Q: What does r²SCAN give for a neutral Ca vacancy in Ba5Ca in Amm2 (36-atom cell, Ca-rich)?
A: The formation energy is 1.00 eV.

Task: estimate the MACE-MPA-0 (machine-learned potential) result for a neutral Cu-on-B antisite (site 2 of 4) in Li6CuB4O10 in P1 (42-atom cell, from the pure elements).
Answer: formation energy 6.35 eV

Task: estimate the PBEsol result for a neutral Fe vacancy in FePt3 in I4/mmm (32-atom cell, Fe-rich).
Answer: formation energy 1.80 eV

Task: estimate the r²SCAN result for a neutral interstitial O atom (O(i)) in Ba2TiSe4 in P21/m (supercell size: 28 atoms, reference: pure elements).
Answer: formation energy -1.24 eV

Q: What does r²SCAN give for a neutral vacant Cr site (VCr) (12-fold site) in MoCr2 in P63/mmc (36-atom supercell, Cr-rich conditions)?
A: The formation energy is 1.73 eV.

Task: estimate the r²SCAN+rVV10 result for a neutral Ti vacancy in TiMn2Al in P4/mmm (32-atom cell, from the pure elements) (remark: doubtful: it includes the strain energy of another functional's geometry).
Answer: formation energy 2.87 eV

Task: estimate the r²SCAN result for a neutral interstitial C atom (C(i)) in Ti4SbN2S in P-6m2 (supercell size: 32 atoms, reference: pure elements).
Answer: formation energy 3.46 eV

Q: What does r²SCAN+D3(BJ) give for a neutral vacant S site (VS) (site 5 of 8) in TaWMo2S8 in Pm (supercell size: 24 atoms, reference: pure elements)?
A: The formation energy is 3.64 eV.